B3LYP-D4/C-PCM predicts that the second transition state in the aqueous cleavage of the Si-N bond of SiCl(OH)2-NHSiH3 (a cluster model of nitride with leftover Cl) by OH⁻ with N(CH3)4⁺ (3 further explicit waters, etchant at 1 mol/L, its parts already together, associative path; at this point: H transfer) has an internuclear distance of the scissile Si–N bond to the leaving group of 1.899 Å and a magnitude of the imaginary wavenumber of 844 cm⁻¹. r²SCAN ΔSCF gives a Ga atom (with a share of the trapped electrons; neighbours O at 1.86, 1.90 and 1.96 Å; nearest metal Ga at 2.62 Å; 1.41 Å from the defect) at an O vacancy (charge 0; the missing O was bonded to 1 In and 2 Ga; nearest metals Ga at 1.3 Å, Ga at 1.4 Å, In at 2.6 Å, Ga at 3.3 Å and In at 3.7 Å) in indium gallium oxide (amorphous, 1 In per 5 Ga) (remark: not checked against measurements; a learned potential made the glass) a XPS chemical shift ΔE_b of the Ga 2p level relative to its mean in the defect-free film of -0.61 eV.